DFT results

Q: What does r2SCAN+U+rVV10 give for Cu2AlCl6 (space group P-1)?
A: The magnetization is 0.054 T.

Q: What does DFT-r2SCAN give for orthorhombic Ni2Pt (space group Immm, No. 71)?
A: The magnetization is 0.64 T and the spin polarization at EF is -74 %.

Task: estimate the r2SCAN+rVV10 result for CsUPo2 (space group P63/mmc).
Answer: magnetization 0.20 T

Task: estimate the DFT-r2SCAN result for hexagonal ScCoZn (space group P-62m, No. 189).
Answer: magnetization 0.070 T and spin polarization at EF -8 %

Task: estimate the r2SCAN+U result for NaTl2NpBr6 (space group P21/c).
Answer: magnetization 0.14 T

Task: estimate the DFT-r2SCAN result for LiRu2(P2O7)2 (space group P-1).
Answer: magnetization 0.14 T and spin polarization at EF -100 %

Q: What does DFT-r2SCAN give for triclinic Fe13Si2 (space group P-1, No. 2)?
A: The magnetization is 2.19 T and the spin polarization at EF is -30 %.

Q: What does r2SCAN+U+rVV10 give for monoclinic V3OF11 (space group P21, No. 4)?
A: The magnetization is 0.064 T.

Q: What does DFT-r2SCAN give for monoclinic ordered Sc3Se0.5S1.5 (space group P21/m, No. 11)?
A: The magnetization is 0.039 T and the spin polarization at EF is 15 %.

Q: What does r2SCAN+rVV10 give for orthorhombic RbCeZnSe3 (space group Cmcm, No. 63)?
A: The magnetization is 0.065 T.

Q: What does DFT-r2SCAN give for tetragonal FePd4Au3 (space group P4/mmm, No. 123)?
A: The magnetization is 0.38 T and the spin polarization at EF is -14 %.

Q: What does r2SCAN+rVV10 give for RbCuCrTe2Se (space group P21/m)?
A: The magnetization is 0.18 T and the spin polarization at EF is 21 %.

Q: What does DFT-r2SCAN give for cubic Ta6MnGa (space group Pm-3, No. 200)?
A: The magnetization is 0.058 T and the spin polarization at EF is -8 %.

Q: What does DFT-r2SCAN give for PdPt5Ag2 (space group I4/mmm)?
A: The magnetization is 0.093 T and the spin polarization at EF is -7 %.

Task: estimate the DFT-r2SCAN result for tetragonal La8Sn5S (space group I-4, No. 82).
Answer: magnetization 0.046 T and spin polarization at EF 47 %

Task: estimate the DFT-r2SCAN result for cubic Ra2YPtO6 (space group Fm-3m, No. 225).
Answer: magnetization 0.077 T and spin polarization at EF -99 %

Task: estimate the DFT-r2SCAN result for Ti2FeCo (space group Fm-3m).
Answer: magnetization 0.21 T and spin polarization at EF 56 %

Q: What does DFT-r2SCAN give for WCo5 (space group P-62m)?
A: The magnetization is 1.10 T and the spin polarization at EF is -40 %.

Task: estimate the DFT-r2SCAN result for triclinic EuHP4O12 (space group P-1, No. 2).
Answer: magnetization 0.30 T

Task: estimate the DFT-r2SCAN result for hexagonal Eu2PdSi3 (space group P6/mmm, No. 191).
Answer: magnetization 0.63 T and spin polarization at EF 57 %

Task: estimate the DFT-r2SCAN result for trigonal La7Y2 (space group P-31m, No. 162).
Answer: magnetization 0.087 T and spin polarization at EF 9 %

Task: estimate the DFT-r2SCAN result for SrLaZn2 (space group P4/mmm).
Answer: magnetization 0.029 T and spin polarization at EF 3 %

Task: estimate the DFT-r2SCAN result for rhombohedral KBa3RhO6 (space group R-3c, No. 167).
Answer: magnetization 0.13 T

Task: estimate the DFT-r2SCAN result for hexagonal ScNi3Si2 (space group P6/mmm, No. 191).
Answer: magnetization 0.11 T and spin polarization at EF 12 %

Q: What does DFT-r2SCAN give for Co5Ni4Ir (space group P1)?
A: The magnetization is 1.36 T and the spin polarization at EF is -59 %.

Task: estimate the DFT-r2SCAN result for monoclinic Ca3YPu2N6 (space group C2/m, No. 12).
Answer: magnetization 0.46 T and spin polarization at EF 100 %

Task: estimate the DFT-r2SCAN result for monoclinic Cs2KPbF8 (space group P2/m, No. 10).
Answer: magnetization 0.045 T

Q: What does r2SCAN+U give for Ba2CuPtO6 (space group P-3m1)?
A: The magnetization is 0.12 T and the spin polarization at EF is 40 %.

Q: What does r2SCAN+U give for monoclinic Y2ZnMnO6 (space group P21/c, No. 14)?
A: The magnetization is 0.32 T.

Q: What does r2SCAN+U+rVV10 give for MnBr4 (space group P2/c)?
A: The magnetization is 0.26 T and the spin polarization at EF is 100 %.

Task: estimate the DFT-r2SCAN result for monoclinic K2RhH2F8 (space group P21/c, No. 14).
Answer: magnetization 0.064 T

Task: estimate the r2SCAN+U result for triclinic CoNb3(PO4)6 (space group P1, No. 1).
Answer: magnetization 0.098 T